DFT results

| compound | symmetry | system | theory | remark | result |
|---|---|---|---|---|---|
| NiPr2⁻ + WCl5 fragmentation channel of gas-phase WCl5(NiPr2)⁻ | - | - | ωB97M-V//ωB97X-D3(BJ) | not checked against measurements; far from the other functionals | dissociation energy at 0 K 4.88 eV |
| α-cristobalite SiO2(101) with 4.9 Cl per nm² | - | O atom (in O3; bonded to 2 O) of reacted O3 (turned into ClO3 (with Cl from the slab, on Si)), coverage 0.61 per nm² | r²SCAN ΔSCF on r²SCAN+rVV10 geometries | its lab check passed, but had no case like this; other products may be lower | initial-state part of the O 1s shift (relative to the substrate's own line) 4.17 eV |
| polar orthorhombic (Pca21) ZrO2 with Ce on 12.5% of the cation sites | - | (001) film at -2% biaxial strain, one quasi-random Zr28Ce4O64 cell, uniform polarization reversal through the tetragonal structure | DFT (r2SCAN) | the same calculation in r2SCAN+rVV10 missed its lab check; real films switch at far lower fields | intrinsic coercive field from the path's steepest slope (forward) 7.3 MV/cm; intrinsic coercive field from the path's steepest slope (backward) 6.6 MV/cm |
| cubic gold | Fm-3m | substitutional K impurity (K_Au) | DFT (r2SCAN) | not checked against measurements | solution energy (against bulk K) 0.60 eV |
| SiH2I2 on bare h-La2O3(0001) | - | coverage 0.83 × 10¹⁴ cm⁻², molecular state | r²SCAN+rVV10 | at best metastable, as a reacted form is lower in r2SCAN+rVV10 | net Bader charge on the adsorbate 0.05 e; vacuum level shift on adsorption 1.73 eV |
| Pca2_1 Hf0.5Zr0.5O2(001) ferroelectric capacitor with RuAl(110) top and bottom electrodes in short circuit | - | thickness 8 cation planes, ordered alloy, CsCl-structured RuAl at the film's in-plane lattice, abrupt single-domain model, polarization from the cubic fluorite reference, 1/2 N per outermost cation added at the top interface, P pointing up, toward the top interface | LDA on r²SCAN+rVV10 geometries | the same calculation in HSE06 missed its lab check | electron barrier (interface that the polarization points away from) 1.31 eV; electron barrier (interface that the polarization points toward) 1.14 eV; hole barrier (interface that the polarization points away from) 2.69 eV; hole barrier (interface that the polarization points toward) 2.86 eV |
| N2H4 adsorbed on Ru(0001) already carrying 5.9 O adatoms per square nanometre | - | simulation cell of 1.02 nm² in the surface plane | RPBE//rev-vdW-DF2 | the same calculation in rev-vdW-DF2 missed its lab check on clean surfaces | change in adsorption energy from the clean surface (positive if weaker) -0.10 eV |
| Ge–H oxidation in GeH(SiH3)2–H (SiGe model cluster) by ClO⁻(aq) | - | single-step oxidation in 1 M etchant, 3 extra water molecules treated explicitly | ωB97M-V/SMD//B3LYP-D4 | this method missed its lab check; B3LYP-D4 and ωB97M-V disagree, so the saddle may be misplaced; only the oxidant's O transfer was searched, and its Cl transfer may be much faster; ωB97M-V's barriers for Ge and SiGe are far above those from measured etch rates | gas-phase electronic part of the Gibbs energy barrier at 25 °C 53.8 kJ/mol; continuum solvation part of the Gibbs energy barrier at 25 °C 17.5 kJ/mol; zero-point part of the Gibbs energy barrier at 25 °C 1.8 kJ/mol; thermal enthalpy part of the Gibbs energy barrier at 25 °C -1.3 kJ/mol; entropic (-TΔS) part of the Gibbs energy barrier at 25 °C 57.7 kJ/mol |
| amorphous InGaO_x (In/Ga = 1/5) | - | Ga atom (bonded to 4 O at 1.82 to 1.89 Å) (the 5th highest in coupling of 5 such), no defects, quench #6 | r²SCAN with semicore states | such values missed their lab check; a learned potential made the glass | quadrupole coupling C_Q of ⁷¹Ga -19.5 MHz |
| the reaction AlH3(N(CH3)3)* → AlH3* + N(CH3)3* on Rh(111) precovered with 9.9 F per nm² | - | 1.01 nm² cell | rev-vdW-DF2 | this method missed its lab check on clean surfaces' barriers; the clean surface was searched harder than the layer | energy of the transition state less that on the clean surface, both relative to the gas 1.23 eV |
| Si(110) surface with each outermost Si atom capped by one H atom | - | O atom (bonded to 2 Si of the surface) of reacted N2O (split into N2 (with no bond to the surface) and O (on Si)), areal coverage of 0.80 per square nanometer | r²SCAN on r²SCAN+rVV10 geometries | other products may be lower | Bader charge of O (ground state) -1.64 e; Bader charge of O (with the core hole, counting its charge) -0.96 e; adsorbate's gain of Bader electrons with the core hole (which overstates the charge transfer) 0.31 |
| SiBCN glass (H atomic fraction 8%, model stoichiometry Si28B24N54C8H10) | - | reaction B-C + CH3OH → B-OCH3 + H-C of one molecule with one B-C bond, at one 1.42 Å bond picked for a low product, with the attacked B bonded to 1 N and 1 C, and the leaving C to 1 B and 2 Si at angles of 117° and 125° to the bond | r²SCAN on r²SCAN+rVV10 geometries | the same calculation in r2SCAN+rVV10 missed its lab check on reaction energies; the glass is a bond-switching model; this glass's gap and easiest reactions may be those of defects; the molecule splits at another bond first; the attacked bond doesn't fully break | reaction energy (from the free gas and the empty glass, negative if favourable) -1.82 eV |
| interstitial H near the interface of amorphous HfO2 on amorphous Al2O3 | - | 1.1 Å into the amorphous Al2O3 from interface 1, bonded to 1 O at charge +1, bonded to 1 Al + 1 Hf at charge -1 | hybrid DFT (HSE06) | one site in one model | net spin moment (charge state 0) 1 μB; intrinsic atomic orbital (IAO) charge of the H atom (charge state 0) 0.06 e; largest Hirshfeld spin of one atom, on H (charge state 0) 0.60 μB |
| wurtzite zinc oxide | P6_3mc | substitutional C on the O site (C_O), 1E20 defects/cm3 of charge +4, C shifted off its lattice site (interstitial-like, adjacent vacancy), no phonon scattering by carriers, single-mode RTA, 300 K | r²SCAN + T-matrix and Boltzmann transport | this method missed its lab check on dopants that give free carriers; the defect's scattering is probably a little low; rough, as an atom is too loosely held to be harmonic | phonon frequency (below which 50% of the heat is carried) 3.2 THz; phonon mean free path (below which 50% of the heat is carried) 14 nm |
| amorphous porous organosilicate (SiCOH) with a 2:3 molar ratio of methyl groups to silicon (Si27C18O45H54 structural model) | - | reaction Si-CH3 + CH3OH → Si-OCH3 + CH4 of one molecule with one Si-CH3 bond, single typical site: bond length 1.84 Å, Si under attack with 3 O and 1 C neighbors, departing C with 3 H and 1 Si neighbors and angles to the bond of 109°, 111° and 112° | PBE0-D3(BJ) on r²SCAN+rVV10 geometries | not checked against measurements; the glass is a bond-switching model | energy of the molecule beside the bond before it reacts (relative to the free gas and the empty glass) -0.52 eV |
| amorphous In-Ga-Zn oxide (In:Ga:Zn = 3:2:1) | - | In atom (bonded to 6 O; 2.59 Å from the defect) at interstitial H (charge +1; as a hydroxyl; nearest metals In at 2.6 Å, In at 2.6 Å, Ga at 2.6 Å, Ga at 2.7 Å and In at 3.0 Å) | DFT (r2SCAN) | not checked against measurements; a learned potential made the glass; without the cell's charged background, about 0.2 eV higher per unit of positive charge; with the core hole its sign may differ | initial-state In 1s binding-energy shift (relative to its element's mean in the defect-free film) -0.20 eV; initial-state In 1s binding-energy shift (relative to the same atom without the defect) 0.29 eV |
| gas-phase proton-transfer reaction MoO2Br2 + PH3 → MoO2(PH2)Br + HBr | - | - | PBE0-D3(BJ)//ωB97X-D3(BJ) | the same calculation in ωB97M-V missed its lab check on activation energies | activation enthalpy at 298 K (from separated reactants, singlet path) 100.7 kJ/mol |
| TS geometry for migration of atomic nitrogen into the NiAl(100) surface terminated by Al | - | N at 1.5 at./nm², between its strongest binding sites 0 to 2.15 Å and 2.15 to 4.3 Å under the surface | rev-vdW-DF2 | run without spin, though it may be magnetic | largest displacement of a host atom 0.47 Å; strain energy of the host lattice 1.16 eV |
| gas-phase protolysis Ta((CH3)3CN)(N(CH3)2)3 + CH3OH → Ta((CH3)3CN)(N(CH3)2)2(CH3O) + HN(CH3)2 | - | - | PW6B95-D3(BJ)//ωB97X-D3(BJ) | the same calculation in ωB97M-V missed its lab check on activation energies | activation enthalpy at 298 K (from separated reactants, singlet path) -19.3 kJ/mol |
| vapor-phase reaction CpMo(CO)2(allyl) + GeH4 ⟶ CpMo(CO)2H + GeH3CH2CHCH2 | - | - | PBE0-D3(BJ)//ωB97X-D3(BJ) | not checked against measurements | transition-state enthalpy at 298 K (relative to the separated reactants, singlet path, step 1 of 2) 153.6 kJ/mol |
| cubic yttria | - | substitutional Al on the Y site (Al_Y), 6-fold O-coordinated Y site, mean distance 2.28 Å, total magnetic moment 0 μB for q = 0 and 1 μB for q = -1 | hybrid DFT (HSE06) | from an extrapolated curve; such barriers missed their lab check, and real ones can be far lower | Marcus capture barrier (electron capture at charge 0) 0.14 eV |
| carbon-doped Hf0.5Zr0.5O2, monoclinic P21/c polymorph, 1.56% anion-site substitution, 1.56% of O sites vacant as compensation | - | no applied stress, one SQS realization with cell contents Hf16Zr16CO62 | DFT-PBEsol | not checked against measurements | shortest edge of the pseudocubic cell 5.123 Å; middle edge of the pseudocubic cell 5.191 Å; longest edge of the pseudocubic cell 5.299 Å |
| AbbA BccB Ga2SSe homobilayer of GaSe-type layers, sequence S-Ga-Ga-Se / Se-Ga-Ga-S from the bottom up | - | stacking listed bottom to top, anions in uppercase | r²SCAN+rVV10 | not checked against measurements | valence band maximum relative to the vacuum above (at 0.17 of the way from Γ to K) -6.075 eV; share of the valence band maximum on layer 1 from the bottom 49 %; share of the valence band maximum on layer 2 from the bottom 51 %; conduction band minimum relative to the vacuum above (at M) -3.853 eV; share of the conduction band minimum on layer 1 from the bottom 54 %; share of the conduction band minimum on layer 2 from the bottom 46 % |
| (110)-oriented bcc V/bcc W interface | - | bottom-up sequence, lattice matching 9:8 (surface cells), largest strain 0.1%, in-plane rotation of close-packed rows 19° per successive crystal | DFT (r2SCAN) | an idealized interface | net Bader charge per area of the lower V 4.7 e/nm²; net Bader charge per area of the upper W -4.7 e/nm² |
| glassy In2O3 | - | O atom (bonded to 4 In; 3.92 Å from the defect) at interstitial H (charge -1; as a hydroxyl; nearest metals In at 2.6 Å, In at 2.7 Å, In at 2.7 Å, In at 2.9 Å and In at 3.5 Å) | DFT (r2SCAN) | such values missed their lab check; a learned potential made the glass; it may ionize in a larger cell; metals trap two of the electrons, and in HSE06 such forms are almost never as stable as charge +1; includes a lasting rearrangement of the glass | quadrupole coupling C_Q of ¹⁷O 3.10 MHz; field-gradient asymmetry η 0.29 |
| bare Mo(110) | - | surface Mo atom (bonded to 10 Mo, and to 2 C of the adsorbate; 0.1 Å above the adsorbate-free surface's top heavy atom) beside intact adsorbed dicobalt hexacarbonyl tert-butylacetylene, coverage 0.65 per nm² | r²SCAN on r²SCAN+rVV10 geometries | partly dissociated, with a bond stretched by over 18% | Bader charge of Mo (ground state) 0.33 e; Bader charge of Mo (with the core hole, counting its charge) -0.15 e |
| Bi diffusing along the Σ11 (113)[1-10] STGB of fcc Ir | - | - | DFT-PBEsol | the same calculation in r2SCAN missed its lab check | segregation energy from its most stable site in bulk Ir (negative if bound) -0.87 eV |
| bilayer of ZrSSe (S-Zr-Se from the bottom) in AbC CaB stacking | - | stacking listed bottom to top, anions in uppercase | rev-vdW-DF2 | not checked against measurements | electrostatic potential step (vacuum above minus below) -109.8 mV |
| wurtzite gallium nitride | - | Cd–vacancy defect pair (Cd_Ga–Vac_N), charge +1, spin 1/2, about Cs symmetry, nucleus: Cd with 3 N at 2.17 to 2.18 Å, part of the defect and with the most spin | PBEsol on HSE06 geometries | this charge is never the stable one; the isotropic part lacks core polarization | isotropic ¹¹¹Cd hyperfine coupling a -365 MHz; axial ¹¹¹Cd hyperfine coupling b (A∥ = a + 2b) -52.4 MHz |
| Sb_2/WC(0001)-W (clean surface, W-terminated) | - | lowest-energy isomer identified, without surface reaction | DFT-PBEsol | the same calculation in r2SCAN+rVV10 missed its lab check | binding energy per atom against isolated adatoms (positive if bound) 0.03 eV; energy to detach one atom as an isolated adatom 0.06 eV; binding energy per atom against free atoms (positive if bound) 4.84 eV |
| cubic ordered In0.75Al0.25As | P-43m | substitutional Ir on the In site (Ir_In), alloy with an ordered atomic arrangement | hybrid DFT (HSE06) | spin-orbit coupling matters here, and is left out; less sure for a partly filled d or f shell; a charge may not be stable | transition level above valence band (+2/+1) 0.16 eV; transition level below conduction band (+2/+1) 0.88 eV; transition level above valence band (0/-1) 0.95 eV; transition level below conduction band (0/-1) 0.08 eV |
| amorphous Ga-Zn oxide (Ga:Zn = 5:1) | - | O atom (bonded to 1 Ga and 2 Zn; 3.55 Å from the defect) at an O vacancy (charge 0; the missing O was bonded to 3 Ga; nearest metals Ga at 1.5 Å, Ga at 1.6 Å, Ga at 2.3 Å, Ga at 3.4 Å and Ga at 3.4 Å) | HSE06 on r²SCAN geometries | such values missed their lab check; a learned potential made the glass | quadrupole coupling C_Q of ¹⁷O 5.42 MHz |